| Compound | Space group | Case | Method | Remark | Result |
|---|---|---|---|---|---|
| Rh | Fm-3m, No. 225 | freestanding 0.66-nm-thick (111)-oriented thin film, 3 atomic layers thick, top surface covered by an ordered oxygen overlayer at 8 atoms nm⁻², T = 300 K, current ∥ [1-21] | PBEsol on rescaled r2SCAN geometries | not checked against measurements; functionals differ widely on its moments | ballistic conductance per unit width 12.8 G₀/nm; ballistic conductance per unit area 1.51 ×10¹⁵ S/m²; Sharvin conductance per unit area relative to the bulk value 0.651; σ/σ_bulk (same constant τ) 0.370; majority-spin fraction of the ballistic conductance 52 %; ballistic conductance ratio G/G_clean (same crystallographic direction) 0.734 |
| Mo | Im-3m, No. 229 | freestanding 1.18-nm-thick (111)-oriented thin film, [10-1] transport, 13 ML slab, 300 K | RPBE on rescaled r2SCAN geometries | not checked against measurements | ballistic conductance per unit width 7.77 G₀/nm; ballistic conductance per unit area 0.505 ×10¹⁵ S/m²; Sharvin conductance per unit area relative to the bulk value 0.433; σ/σ_bulk (same constant τ) 0.149 |
| TiSi2 | Fddd, No. 70 | freestanding 2.98-nm-thick (001)-oriented thin film, a < b < c, 14 atomic layers thick, T = 300 K, transport along [1-10] | r2SCAN | not checked against measurements | ballistic conductance per unit width for a Fermi level shift of -0.2 eV 20.9 G₀/nm; ballistic conductance per unit width for a Fermi level shift of -0.1 eV 19.6 G₀/nm; ballistic conductance per unit width for a Fermi level shift of +0.1 eV 18.2 G₀/nm; ballistic conductance per unit width for a Fermi level shift of +0.2 eV 19.4 G₀/nm |
| Co | P63/mmc, No. 194 | freestanding 1.19-nm-thick (0001)-oriented thin film, [1-100] transport, 6 ML slab, 300 K | r2SCAN on rescaled PBEsol geometries | not checked against measurements; a lower magnetic state may have been missed | ballistic conductance per unit width for a Fermi level shift of -0.2 eV 15.1 G₀/nm; ballistic conductance per unit width for a Fermi level shift of -0.1 eV 14.4 G₀/nm; ballistic conductance per unit width for a Fermi level shift of +0.1 eV 16.3 G₀/nm; ballistic conductance per unit width for a Fermi level shift of +0.2 eV 17.6 G₀/nm |
| Ir | Fm-3m, No. 225 | freestanding 1.78-nm-thick (111)-oriented thin film, [1-21] transport, 8 ML slab, 300 K | RPBE on rescaled r2SCAN geometries | not checked against measurements | ballistic conductance per unit width for a Fermi level shift of -0.2 eV 41.2 G₀/nm; ballistic conductance per unit width for a Fermi level shift of -0.1 eV 39.7 G₀/nm; ballistic conductance per unit width for a Fermi level shift of +0.1 eV 36.7 G₀/nm; ballistic conductance per unit width for a Fermi level shift of +0.2 eV 36.4 G₀/nm |
| NiAl | Pm-3m, No. 221 | freestanding 1.29-nm-thick (100)-oriented thin film, conduction along [010] at 300 K, ordered array of 6.1 oxygen adatoms per nm² on the upper face of 9 atomic layers ending in aluminum on both sides | RPBE on rescaled r2SCAN geometries | not checked against measurements | ballistic conductance per unit width 13.8 G₀/nm; ballistic conductance per unit area 0.818 ×10¹⁵ S/m²; Sharvin conductance per unit area relative to the bulk value 0.847; σ/σ_bulk (same constant τ) 0.620; ballistic conductance ratio G/G_clean (same crystallographic direction) 0.856 |
| CoSi2 | Fm-3m, No. 225 | freestanding 0.44-nm-thick (100)-oriented thin film, 3 atomic planes, both outermost planes Si, [011] transport at 300 K | PBEsol on rescaled r2SCAN geometries | not checked against measurements | ballistic conductance per unit width for a Fermi level shift of -0.2 eV 7.61 G₀/nm; ballistic conductance per unit width for a Fermi level shift of -0.1 eV 7.75 G₀/nm; ballistic conductance per unit width for a Fermi level shift of +0.1 eV 8.10 G₀/nm; ballistic conductance per unit width for a Fermi level shift of +0.2 eV 7.99 G₀/nm |
| RuAl | Pm-3m, No. 221 | freestanding 1.9-nm-thick (110)-oriented thin film, 9 atomic layers thick, top surface covered by an ordered hydrogen overlayer at 7.9 atoms nm⁻², T = 300 K, current ∥ [1-10] | PBEsol on rescaled r2SCAN geometries | not checked against measurements; a slightly lower magnetic state may exist | ballistic conductance per unit width 20.5 G₀/nm; ballistic conductance per unit area 0.838 ×10¹⁵ S/m²; Sharvin conductance per unit area relative to the bulk value 0.612; σ/σ_bulk (same constant τ) 0.499 |
| MoP | P-6m2 | free-standing 0.8 nm thick (0001) film, 5 atomic layers, both faces P-terminated, 300 K, current along [1-100] | PBEsol + non-self-consistent spin-orbit coupling on rescaled r2SCAN geometries | not checked against measurements | ballistic conductance per unit width 8.01 G₀/nm; ballistic conductance per unit area 0.786 ×10¹⁵ S/m²; Sharvin conductance per unit area relative to the bulk value 1.27; σ/σ_bulk (same constant τ) 0.520 |
| PtAl | P213, No. 198 | freestanding 0.56-nm-thick (111)-oriented thin film, Pt-terminated upper face with the next Al layer 0.87 Å below the cut, dissimilar lower face, 8 atomic layers, I ∥ [10-1] at 300 K | PBEsol + non-self-consistent spin-orbit coupling on rescaled r2SCAN geometries | not checked against measurements | ballistic conductance per unit width 2.79 G₀/nm; ballistic conductance per unit area 0.385 ×10¹⁵ S/m²; Sharvin conductance per unit area relative to the bulk value 1.93; σ/σ_bulk (same constant τ) 1.31 |
| WC | P-6m2, No. 187 | freestanding 0.71-nm-thick (0001)-oriented thin film, 5 atomic planes, both outermost planes W, [11-20] transport at 300 K | PBEsol on rescaled r2SCAN geometries | not checked against measurements | ballistic conductance per unit width for a Fermi level shift of -0.2 eV 6.03 G₀/nm; ballistic conductance per unit width for a Fermi level shift of -0.1 eV 5.99 G₀/nm; ballistic conductance per unit width for a Fermi level shift of +0.1 eV 5.70 G₀/nm; ballistic conductance per unit width for a Fermi level shift of +0.2 eV 5.50 G₀/nm |
| CoAl | Pm-3m, No. 221 | freestanding 0.2-nm-thick (110)-oriented thin film, 1 monolayer, 300 K, transport along [1-10] | r2SCAN on rescaled PBEsol geometries | not checked against measurements | ballistic conductance per unit width for a Fermi level shift of -0.2 eV 2.74 G₀/nm; ballistic conductance per unit width for a Fermi level shift of -0.1 eV 2.81 G₀/nm; ballistic conductance per unit width for a Fermi level shift of +0.1 eV 3.14 G₀/nm; ballistic conductance per unit width for a Fermi level shift of +0.2 eV 3.71 G₀/nm |
| IrAl | Pm-3m | free-standing 0.64 nm thick (110) film, 3 atomic layers, with 7.9 Cl atoms/nm² adsorbed in an ordered layer on the top face, 300 K, current along [001] | r2SCAN | not checked against measurements; the adsorbed atoms are so close that they probably repel and overlap | ballistic conductance per unit width 7.07 G₀/nm; ballistic conductance per unit area 0.863 ×10¹⁵ S/m²; Sharvin conductance per unit area relative to the bulk value 2.67; σ/σ_bulk (same constant τ) 2.38; ballistic conductance ratio G/G_clean (same crystallographic direction) 0.807 |
| Pt | Fm-3m, No. 225 | freestanding 1.76-nm-thick (100)-oriented thin film, [011] transport, 9 ML slab, 300 K | r2SCAN on rescaled PBEsol geometries | not checked against measurements | ballistic conductance per unit width for a Fermi level shift of -0.2 eV 38.9 G₀/nm; ballistic conductance per unit width for a Fermi level shift of -0.1 eV 38.2 G₀/nm; ballistic conductance per unit width for a Fermi level shift of +0.1 eV 32.1 G₀/nm; ballistic conductance per unit width for a Fermi level shift of +0.2 eV 30.1 G₀/nm |
| Pd2Si | P-62m, No. 189 | freestanding 0.65-nm-thick (11-20)-oriented thin film, [0001] transport at 300 K, asymmetrically terminated film of 10 atomic planes, Pd outermost on top with the next Pd plane 0.44 Å below the cut | RPBE on rescaled r2SCAN geometries | not checked against measurements | ballistic conductance per unit width for a Fermi level shift of -0.2 eV 4.97 G₀/nm; ballistic conductance per unit width for a Fermi level shift of -0.1 eV 5.47 G₀/nm; ballistic conductance per unit width for a Fermi level shift of +0.1 eV 3.81 G₀/nm; ballistic conductance per unit width for a Fermi level shift of +0.2 eV 3.53 G₀/nm |
| Au | Fm-3m, No. 225 | freestanding 1.24-nm-thick (100)-oriented thin film, [011] transport, 6 ML slab, 300 K | PBEsol on rescaled r2SCAN geometries | not checked against measurements | ballistic conductance per unit width 13.5 G₀/nm; ballistic conductance per unit area 0.856 ×10¹⁵ S/m²; Sharvin conductance per unit area relative to the bulk value 0.932; σ/σ_bulk (same constant τ) 0.847 |
| Cu | Fm-3m, No. 225 | freestanding 3.04-nm-thick (100)-oriented thin film, [011] transport, 17 ML slab, 300 K | r2SCAN | not checked against measurements | ballistic conductance per unit width 45.5 G₀/nm; ballistic conductance per unit area 1.16 ×10¹⁵ S/m²; Sharvin conductance per unit area relative to the bulk value 0.988; σ/σ_bulk (same constant τ) 0.936 |
| TiN | Fm-3m | free-standing 0.64 nm thick (100) film, 3 atomic layers, with 5.6 Cl atoms/nm² adsorbed in an ordered layer on the top face, 300 K, current along [001] | RPBE on rescaled r2SCAN geometries | not checked against measurements | ballistic conductance per unit width 6.76 G₀/nm; ballistic conductance per unit area 0.817 ×10¹⁵ S/m²; Sharvin conductance per unit area relative to the bulk value 0.744; σ/σ_bulk (same constant τ) 0.617; ballistic conductance ratio G/G_clean (same crystallographic direction) 0.775 |
| RhAl | Pm-3m, No. 221 | freestanding 1.04-nm-thick (100)-oriented thin film, 7 atomic planes, both outermost planes Al, [011] transport at 300 K | RPBE on rescaled r2SCAN geometries | not checked against measurements; the relaxation wasn't fully converged; functionals differ widely on its moments | ballistic conductance per unit width for a Fermi level shift of -0.2 eV 6.59 G₀/nm; ballistic conductance per unit width for a Fermi level shift of -0.1 eV 8.10 G₀/nm; ballistic conductance per unit width for a Fermi level shift of +0.1 eV 11.5 G₀/nm; ballistic conductance per unit width for a Fermi level shift of +0.2 eV 12.8 G₀/nm |
| NiSi | Pnma, No. 62 | freestanding 0.5-nm-thick (010)-oriented thin film, [001] transport, 3 ML slab, 300 K | RPBE on rescaled r2SCAN geometries | not checked against measurements | ballistic conductance per unit width 4.59 G₀/nm; ballistic conductance per unit area 0.699 ×10¹⁵ S/m²; Sharvin conductance per unit area relative to the bulk value 1.43; σ/σ_bulk (same constant τ) 1.10 |
| Ru | P63/mmc | free-standing 0.43 nm thick (0001) film, 2 atomic layers, 300 K, current along [11-20] | RPBE on rescaled r2SCAN geometries | not checked against measurements | ballistic conductance per unit width for a Fermi level shift of -0.2 eV 9.58 G₀/nm; ballistic conductance per unit width for a Fermi level shift of -0.1 eV 9.72 G₀/nm; ballistic conductance per unit width for a Fermi level shift of +0.1 eV 9.49 G₀/nm; ballistic conductance per unit width for a Fermi level shift of +0.2 eV 12.1 G₀/nm |
| Nb | Im-3m, No. 229 | freestanding 1.41-nm-thick (110)-oriented thin film, [001] transport, 6 ML slab, 300 K | r2SCAN | not checked against measurements | ballistic conductance per unit width 29.5 G₀/nm; ballistic conductance per unit area 1.62 ×10¹⁵ S/m²; Sharvin conductance per unit area relative to the bulk value 0.850; σ/σ_bulk (same constant τ) 0.787 |
| Al3Sc | Pm-3m | free-standing 1.18 nm thick (111) film, 5 atomic layers, with 3.5 Cl atoms/nm² adsorbed in an ordered layer on the top face, 300 K, current along [10-1] | r2SCAN | not checked against measurements | ballistic conductance per unit width for a Fermi level shift of -0.2 eV 5.16 G₀/nm; ballistic conductance per unit width for a Fermi level shift of -0.1 eV 4.44 G₀/nm; ballistic conductance per unit width for a Fermi level shift of +0.1 eV 4.08 G₀/nm; ballistic conductance per unit width for a Fermi level shift of +0.2 eV 3.94 G₀/nm |
| NbP | I41md, No. 109 | freestanding 0.5-nm-thick (100)-oriented thin film, [001] transport, 3 ML slab, 300 K | r2SCAN | not checked against measurements; magnetic here, unlike the bulk, perhaps spuriously; functionals differ widely on its moments | ballistic conductance per unit width for a Fermi level shift of -0.2 eV 1.59 G₀/nm; ballistic conductance per unit width for a Fermi level shift of -0.1 eV 1.58 G₀/nm; ballistic conductance per unit width for a Fermi level shift of +0.1 eV 1.06 G₀/nm; ballistic conductance per unit width for a Fermi level shift of +0.2 eV 1.19 G₀/nm |